DFT results

According to PET-MAD-S 1.6 (machine-learned potential), Sr2Ag3In6 in P-62m has a shear modulus (VRH average) of 19.96 GPa, a Young's modulus E in the Hill approximation of 52.85 GPa, an elastic stiffness constant C11 of 79.99 GPa, an elastic stiffness constant C12 of 38.45 GPa, an elastic stiffness constant C13 of 35.76 GPa and an elastic stiffness constant C33 of 70.53 GPa.
At the DFT (PBEsol) level, GeP4SnZn2 in Pm shows an atomic volume of 21.0 Å³/atom.
According to DFT-LDA, a (10-10)-oriented MgPd4Sn2Y surface in R-3m (6.7 Å thin film) has a density of states within about 0.2 eV of the Fermi energy of 0.524 states/eV per atom.
Measurements on MgV2O4 (Fd-3m) find a = 8.413 Å (spinel). At the DFT (r2SCAN) level, spinel MgV2O4 in Fd-3m (remark: not the ground state) shows a cell parameter a of 8.391 angstrom.
At the DFT (r2SCAN) level, AuCo4Sc in F-43m shows a cell parameter a of 6.837 angstrom.
According to hybrid DFT (HSE06), La substituting for Y (site 2 of 2) in Y2GeMoO8 in I-4 (25% La) has a computed largest gap near E_F of 3.867 eV and a computed HOMO-LUMO energy gap ΔE_HL of 3.867 eV.
At the PET-OMat-S (machine-learned potential) level, Ag2Al3 in R-3m shows a formation enthalpy of -0.05 eV per atom.
At the rVV10 level, a neutral Pt interstitial (Pt(i)) in Pt3S2Se2Te2 in C2/m (27-atom simulation cell) shows a density of states within about 0.4 eV of the Fermi energy of 0.340 states/eV per atom.
At the HISS level, the (100) surface of AgZnVO4 in I-4 (7.6 Å film) shows a valence band maximum below the vacuum level of 8.54 eV.
At the DFT (PBEsol) level, a neutral La vacancy (V(La)) in As2LaRhRu in I-4m2 (25-atom simulation cell) shows a density of states within about 0.4 eV of the Fermi energy of 0.530 states/eV per atom.
According to hybrid DFT (HSE06), a vanadium-on-Ge substitution in Cu2GeTe4Zn in I-4 (1-in-4 replacement) (remark: doubtful: the moment doesn't fit the electron count, so bands are partly filled on this k-mesh) has a computed largest gap near E_F of 0.601 eV, a computed HOMO-LUMO energy gap ΔE_HL of 0.000 eV, a net spin magnetisation per cell of 1.748 μ_B and a largest single-site spin moment (m_max) of 2.099 μ_B.
At the PBEsol+DMFT level, a two-dimensional crystal of F2MnS6 in C2/m (1-layer-thick film) (remark: not the ground state) shows a max. long-lived d moment (PM state) of 4.898 μ_B and a largest equal-time local magnetic moment of any d shell of 4.909 μ_B.